DFT results

Formula & System & Theory & Remark & Quadrupole coupling C_Q of ¹⁷O [MHz] & Field-gradient asymmetry η \\
\hline
amorphous InGaZnO4 & O atom (neighbours Ga at 1.88 Å (which has 5 O), Zn at 1.96 Å (4 O), In at 2.18 Å (5 O); 2.68 Å from the defect) at interstitial H (charge -1; as H on metal; nearest metals In at 1.9 Å, In at 1.9 Å, Ga at 2.8 Å, Ga at 2.8 Å and Zn at 3.2 Å) & HSE06 on r2SCAN geometries & such values missed their lab check; a learned potential made the glass; usually not the lowest form at this charge; includes a lasting rearrangement of the glass & 3.71 & 0.24 \\